DFT results

bilayer of a-ZrO₂ on top of a-Al₂O₃, Al atom (bonded to 5 O at 1.81 to 2.05 Å; 1.8 Å from the defect's centre; 1.7 Å into the amorphous Al2O3 from the interface) at an O vacancy (charge +1; spin moment 1 μB; 0.1 Å into the amorphous Al2O3 from the interface) in a stack; PBEsol ΔSCF on HSE06 geometries (remark: atoms' shifts narrowly missed their lab check; one small model of the interface; atoms move off their sites; the defect has rebonded away from its first site; the frozen core made Al's shifts 12% off in test molecules); initial-state component of the Al 2p binding-energy shift, referenced to the average peak position inside the pristine a-Al₂O₃ 0.69 eV; Al 2p final-state shift, referenced to the mean peak position in the interior of the pristine amorphous Al₂O₃ -0.26 eV